Computed values

Calculations on the reaction HfCp(NMe2)3 → C11H22HfN3* + H* (by C-H scission; HfCp(NMe2)3 = (cyclopentadienyl)tris(dimethylamido)hafnium) at a full inhibitor layer of hexanethiol (bound by HexSH → C6H13S* + ½ H2; 6.1 per nm²) on bare W(110) (1.48 nm² cell, gas at 10 Pa) with transition-state theory on optB88-vdW//r2SCAN+rVV10 (remark: not checked against measurements; from a constrained structure, not a true saddle; other bonds change too; the inhibitors move aside, over an unknown barrier; with estimated vibrations) yield a log10 of the first-order rate constant for reaction of the adsorbed species, in s⁻¹, at 250 °C of -110.1.

With LAK on r2SCAN geometries, we obtain for an O atom (neighbours Ga at 1.82 Å (which has 3 O), Zn at 1.96 Å (4 O), In at 2.19 Å (5 O); 1.95 Å from the defect) at an O vacancy (charge +1; the missing O was bonded to 3 Ga; nearest metals Ga at 1.9 Å, Ga at 1.9 Å, Ga at 2.2 Å, Ga at 2.9 Å and Zn at 3.4 Å) in amorphous InGaZnO4 generated with a cooling rate of 3 K/ps (remark: a learned potential made the glass; this form is never the stable one in HSE06) a local s spin magnetization inside the PAW sphere of 0.004 electrons and a p component of the local spin magnetization in the PAW sphere of 0.067 electrons.

Calculations on tricarbonyl(trimethylenemethane)ruthenium adsorbed on a full inhibitor layer of HCOOH (bound by HCOOH + NH2* → CHO2* + NH3; 4.3 per nm²) on amorphous Si3N4 with 4.3 NH2 and 4.3 NH per nm² (1.16 nm² cell) with transition-state theory on r2SCAN+rVV10 (remark: not checked against measurements; one patch of a glass that a learned potential made; the slab has a lower form; with estimated vibrations) yield an activation energy of non-dissociative desorption at 250 °C (Arrhenius) of 0.51 eV, a lg(A/s⁻¹) for desorption of the undissociated molecule, T = 250 °C of 17.6, a log10 of the molecular desorption rate constant in s⁻¹ at 150 °C of 11.4 and a log10 of the molecular desorption rate constant in s⁻¹ at 250 °C of 12.6.

Calculations on SiClF2_ads → SiClF_ads + F_ads on silicon-terminated Mo5Si3(110) with optB88-vdW//rev-vdW-DF2 (remark: the same calculation in rev-vdW-DF2 missed its lab check) yield an activation barrier relative to the adsorbed reactant of 0.61 eV.

With LC-ωPBE-D3(BJ)/SMD//B3LYP-D4, we obtain for the aqueous etch step in which acid hydrolysis with H3O⁺ breaks the Si-N bond of SiF2-NH in silicon nitride modeled as the ring cluster SiF2NH(SiH2NH)2 (3 further explicit waters, etchant at 1 mol/L, associative path) (remark: this method missed its lab check; ωB97M-V's Si-N barriers are far below those from measured etch rates) a Gibbs free energy of activation ΔG‡ at 25 °C for the greatest climb from the reactants or any previously reached minimum of 60.3 kJ/mol and a log10 of the pseudo-first-order Eyring rate constant per bond in s⁻¹ at 25 °C and 1 mol/L etchant of 2.2.

With r2SCAN+rVV10, we obtain for the reaction MoOCl4 → MoOCl3* + Cl* on clean Ir(111) surface (1.02 nm² cell) (remark: not checked against measurements; other bonds change too) a ΔEr for forming the adsorbed products from the non-interacting reactants of -3.64 eV.

With r2SCAN+rVV10, we obtain for the reaction NH2* + aniline → NHPh* + NH3 (surface group's replacement) on AlN(10-10), with one NH2 on each top Al and one H on each top N (0.93 nm² cell) (remark: not checked against measurements; a lower path may exist) an E_act (adsorbed reactants → TS) of 1.54 eV, a transition state energy ETS referenced to the non-interacting reactants of 0.89 eV and a reverse activation energy relative to the adsorbed products of 0.05 eV.

Calculations on the etch step (*Si)2(*SiH)Si(OH) + H2O(g) + NH3(g) → (*Si)(*SiH)Si(OH)2 + *SiH + NH3(g) (H2O breaking the Si-Si back bond, with NH3 as the proton's relay) on silicon (100) surface in the 2×1 reconstruction with one hydrogen atom at each end of every dimer (1.18 nm² cell) with r2SCAN+rVV10 (remark: the saddle covers only a later part of the step) yield a Δμz per cell (TS − initial surface, z pointing out of the surface) of 0.31 e Å, a transition-state Hirshfeld charge of the reacting oxygen atom of -0.28 e and a transition-state Hirshfeld charge of the reacting nitrogen atom of -0.14 e.